Computed values

Q: What does RPBE on rescaled r2SCAN geometries give for a free-standing (110) slab, 1.14 nm thick, of Cu (Fm-3m) (9 atomic layers, with 5.5 H atoms/nm² adsorbed in an ordered layer on the top face) (remark: not checked against measurements)?
A: The hydrogen adsorption energy ΔE_ads per adatom (referenced to ½ H2, negative if favorable, without zero-point correction) is 0.03 eV.